{"formula": "amorphous InGaZnO4", "case": "In atom (neighbours O at 2.06, 2.10, 2.10, 2.18 and 2.21 Å; nearest metal In at 3.17 Å; 4.57 Å from the defect) at an O vacancy (charge +1; the missing O was bonded to 2 In and 1 Ga; nearest metals In at 1.9 Å, In at 2.0 Å, Ga at 2.6 Å, Ga at 2.7 Å and In at 3.5 Å)", "xc": "r2SCAN", "remark": "a learned potential made the glass", "l = 0 component of the spin population in the atom's PAW augmentation sphere [electrons]": 0.001, "p-orbital spin population in the atom's PAW sphere [electrons]": 0.000, "local d spin magnetization in the PAW sphere [electrons]": 0.000}